Computed values

r²SCAN gives hexagonal SnAuLa (P6_3/mmc, no. 194) a magnetic moment per atom of 0.00 μB/atom.
r²SCAN gives MnBe2B2 (Immm) a mean atomic volume of 8.0 Å3/atom.
GGA-PBE gives tetragonal Rh5Fe2Sc (I4/mmm, no. 139) a density of 9.82 g/cc, a decomposition energy (negative if stable) of 10 meV/atom, an E_coh of 5.65 eV per atom and a total density of states (TDOS) at EF of 0.96 per eV per atom.
r²SCAN gives rhombohedral SnLi8 (R-3, no. 148) a formation energy per atom of -0.19 eV per atom.
r²SCAN predicts that monoclinic Au3La3As4 (C2/m, no. 12) has a mean atomic volume of 25.9 Å3/atom.
r2SCAN+rVV10 gives triclinic LiCaCoO6H6 (P1, no. 1) a mean atomic volume of 7.8 Å3/atom.
constrained RPA (on r2SCAN's bands without spin) predicts that BaCuF4 (Cmc21) (bands: r2scan) has an on-site Coulomb repulsion U in the frontier d bands from constrained RPA of 7.1 eV, an intra-atomic exchange parameter J_cRPA for the frontier d states of 0.65 eV, a U/W (cRPA, frontier d bands) of 3.95 and an energy cost of moving an electron between two ions divided by the hopping broadening of its orbitals of 4.05.
r²SCAN gives monoclinic CuCs3Br2F3 (C2/m, no. 12) a magnetic moment per atom of 0.00 μB/atom.